Simulation summary

At the PBEsol level, HfZr5B3N2 (Cm) shows a formation enthalpy of -1.04 eV per atom.